Calculated properties

Task: estimate the r²SCAN+rVV10 result for Ba5Hf4S13 (I4/mmm).
Answer: net magnetization 0.00 Bohr magnetons per atom

Task: estimate the HSE06 result for orthorhombic Cu2 S4 Sn1 Zn1 (Pmn2_1).
Answer: net magnetization 0.00 Bohr magnetons per atom

Q: What does r²SCAN give for tetragonal Al1 F1 O3 Sr2 (P4/nmm)?
A: The net magnetization is 0.00 Bohr magnetons per atom.

Task: estimate the r²SCAN+D4 result for tetragonal Ag1 Au5 Si1 (P4/mmm).
Answer: net magnetization 0.00 Bohr magnetons per atom

Q: What does r²SCAN give for trigonal As1 Pr3 Se2 (P-3m1) (remark: 4f moments left out)?
A: The net magnetization is 0.00 Bohr magnetons per atom.

Q: What does GGA-PBEsol give for hexagonal Pt1 Sc1 Sn1 (P-62c)?
A: The net magnetization is 0.00 Bohr magnetons per atom.

Q: What does r²SCAN+U give for tetragonal Ca3 Fe2 O12 Si1 Zr2 (I4_1/acd)?
A: The net magnetization is 0.00 Bohr magnetons per atom.

Q: What does r²SCANh give for triclinic ordered In0.25Ga1.75O3 (P-1)?
A: The net magnetization is 0.00 Bohr magnetons per atom.

Q: What does r²SCAN give for rhombohedral As2 C3 Ti5 (R-3m)?
A: The net magnetization is 0.00 Bohr magnetons per atom.

Task: estimate the r²SCAN result for Co4Ga3Ge (Im-3m) (remark: the magnetic order is undecided).
Answer: net magnetization 0.00 Bohr magnetons per atom

Q: What does r²SCAN give for monoclinic Bi1 Gd3 O3 (C2/m)?
A: The net magnetization is 0.00 Bohr magnetons per atom.

Task: estimate the r²SCAN+rVV10 result for orthorhombic Ag1 As1 Se1 (Pnma).
Answer: net magnetization 0.00 Bohr magnetons per atom

Q: What does r²SCAN give for ScZr2N3 (P-3m1)?
A: The net magnetization is 0.00 Bohr magnetons per atom.

Task: estimate the r²SCAN+U result for triclinic Mg1 Ni9 O10 (P-1) (remark: the magnetic order is undecided).
Answer: net magnetization 0.10 Bohr magnetons per atom

Task: estimate the r²SCAN result for orthorhombic N1 Sn1 Zr3 (Cmcm).
Answer: net magnetization 0.00 Bohr magnetons per atom

Q: What does HSE06+D3 give for Sb2S3 (Fd-3m)?
A: The net magnetization is 0.00 Bohr magnetons per atom.

Task: estimate the optB86b-vdW result for Ba4O3 (R-3m).
Answer: net magnetization 0.00 Bohr magnetons per atom

Q: What does r²SCAN+rVV10 give for C15 TaBe2?
A: The net magnetization is 0.00 Bohr magnetons per atom.

Q: What does r²SCAN give for orthorhombic As4 K2 Si1 Zn3 (C222)?
A: The net magnetization is 0.00 Bohr magnetons per atom.

Q: What does HSE06 give for GaAl3P4 (P-43m)?
A: The net magnetization is 0.00 Bohr magnetons per atom.

Q: What does revTPSS give for cubic Co7 Fe1 (Im-3m)?
A: The net magnetization is 1.89 Bohr magnetons per atom.

Q: What does r²SCAN give for Sc4CP2 (Pbam) (remark: the magnetic order is undecided)?
A: The net magnetization is 0.17 Bohr magnetons per atom.

Task: estimate the r²SCAN result for tetragonal In1 Se4 Y8 (I4/m).
Answer: net magnetization 0.00 Bohr magnetons per atom

Q: What does r²SCANh give for rhombohedral H1 N1 Sr2 (R-3m)?
A: The net magnetization is 0.00 Bohr magnetons per atom.